DFT results

HSE06 run on α-quartz SiO2, N_O-C_O pair (remark: C_O–N_O(-3) may not be converged; shallow levels aren't counted) finished: lowest stable q = -3 e
r²SCAN with HSE06 band edges run on GaCuOS (P21/c, No. 14), Cu_Ga defect (remark: further charges may be stable) finished: number of unpaired electrons per defect of charge 0 = 2, number of unpaired electrons per defect of charge -1 = 1
r²SCAN with HSE06 band edges run on ilmenite-type VCuO3 (R-3, No. 148), F_O defect, under the most favorable growth conditions for the defect (remark: further charges may be stable) finished: formation energy ΔEf with the Fermi level at the center of the bandgap = 0.35 eV
HSE06 run on Co2BiBP2O10(010) slab (P21/m, No. 11), a half-occupied layer of O termination above a half-occupied layer of O, P, Co, O, O, BiBO2, O, O, Co, P and 2 O, from the bulk band edges finished: EA = 4.70 eV
HSE06 run on NbTeSeI2 (C2/m) finished: theoretical band gap of the monolayer = 1.91 eV
HSE06 run on alpha-Al2O3, Si_Al-C_Al pair (remark: C_Al–Si_Al(-4) can rearrange into a lower defect; C_Al–Si_Al(-4) has rearranged away from the named sites; the host may rearrange around C_Al–Si_Al(-4); C_Al–Si_Al(-4) may not be converged) finished: total spin moment for q = -4 = 0 μ_B
r2SCAN run on CuLuO2(01-15) slab (R-3m, No. 166), a half-occupied layer of Cu termination above LuO2 finished: surface energy γ = 1.22 J/m^2
r²SCAN+rVV10 with HSE06 band edges run on Ga2InAs3 (Cc, No. 9), As_Ga defect, on the 4a site, fractional coordinates 0.0, 0.42, -0.0 finished: charge-state transition level (2+/+) referenced to the VBM = 0.42 eV, charge-state transition level (2+/+) under the CBM = 0.59 eV, charge-state transition level (+/0) referenced to the VBM = 0.80 eV, charge-state transition level (+/0) under the CBM = 0.21 eV
HSE06 run on BeAg2SiSe4 (I-4, No. 82), V_Be defect (remark: further charges may be stable) finished: charge-state transition level (-/2-) referenced to the VBM = 0.81 eV, charge-state transition level (-/2-) under the CBM = 1.63 eV
r2SCAN run on Fe0.25Ti0.75Pt3 (Pm-3m, No. 221), random solid solution finished: average magnitude of the local Fe spin moment (atomic spheres) = 3.63 μ_B, average magnitude of the local Pt spin moment (atomic spheres) = 0.05 μ_B
RPA+ on HSE06's orbitals run on bulk 2H-WSe2, Co hopping between interstitial positions, q=+1, unpaired electrons: 2 (remark: this method missed its lab check) finished: diffusion barrier in the (0 0 1) plane = 0.66 eV
HSE06 run on MoO3-II (P21/m, No. 11), Sb_Mo defect finished: zero-phonon line (ZPL) for hole capture at q = -1 = 2.28 eV, reorganisation energy λ for hole capture by a centre of charge -1 = 1.05 eV, average phonon energy for hole capture in charge state -1 = 73 meV, Huang–Rhys factor (lower bound) for hole capture in the -1 charge state = 14.4, classical barrier for nonradiative hole capture in charge state -1 = 0.36 eV, peak photon energy emitted if hole capture by the -1 charge state is radiative = 1.23 eV